Q: What does GGA-PBEsol give for antipolar orthorhombic (Pbca) Hf0.5Zr0.5O2 doped with 12.5 cat.% Ti (epitaxially strained to the (111) plane of the polar phase at +2% biaxial strain, in its own lowest-energy orientation, single Hf14Zr14Ti4O64 SQS) (remark: not checked against measurements)?
A: The shortest edge of the pseudocubic cell is 5.014 Å, the middle edge of the pseudocubic cell is 5.066 Å and the longest edge of the pseudocubic cell is 5.251 Å.

Task: estimate the r²SCAN+rVV10 result for antipolar orthorhombic (Pbca) Hf0.5Zr0.5O2 doped with 3.12 cat.% Sr, charge-compensated by oxygen vacancies on 1.56% of the O sites (epitaxially strained to the (001) plane of the polar phase at -2% biaxial strain, in its own lowest-energy orientation, single Zr16Hf15SrO63 SQS) (remark: not checked against measurements).
Answer: shortest edge of the pseudocubic cell 4.945 Å, middle edge of the pseudocubic cell 5.156 Å and longest edge of the pseudocubic cell 5.265 Å